Formula & Symmetry & System & Functional & Remark & E − E(most stable terrace site) [eV] \\
\hline
Cu & Fm-3m, No. 225 & adsorbed atomic Si on the (100) surface, unreconstructed stepped (9 -1 1) slab, [011]-oriented steps, terraces 11.4 Å wide, one Si adatom every 7.6 Å along the step, bound to 2 step-base, 2 terrace and 1 step-edge Cu atoms & RPBE on rescaled PBEsol geometries & not checked against measurements & -0.29 \\